Crystal & Theory & Remark & Result \\
\hline
amorphous B53Al35Y12 oxide & r2SCAN+rVV10 & a learned potential made the glass & density 2.887 g/cm³; Young's modulus 81.4 GPa; mean coordination of the cations 4.09; mean bond length 1.750 Å; formation energy -2.94 eV/atom \\
a-Si₀.₈Zn₀.₁₂P₀.₀₈O₁.₉₂ & r²SCAN & a learned potential made the glass & static dielectric constant 4.43 \\